{"formula": "Mg-substituted polar orthorhombic Hf0.25Zr0.75O2 with Mg on 3.12% of cation sites and 1.56% of the O sites vacant to compensate it", "case": "σ = 0, single SQS configuration, Zr24Hf7MgO63", "xc": "r2SCAN meta-GGA", "remark": "not checked against measurements", "lattice parameter a [Å]": 5.269, "unit-cell edge b [Å]": 5.060, "c lattice parameter [Å]": 5.099}